crystal; system; theory; remark; activation energy with respect to the adsorbed reactant [eV]; relative energy of the transition state (zero = separated reactants) [eV]; Eb,rev referenced to the adsorbed products [eV]
Si(001)-(2×1):Cl at an in-plane strain of −3.0%; "reaction SiH4(g) + Cl* → H* + SiH3Cl(g) (exchange with a surface group; the two bonds swap partners) at a surface Si atom, surface cell area 2.22 nm²"; ωB97M-V//r²SCAN+rVV10; not checked against measurements; 1.75; 1.62; 1.49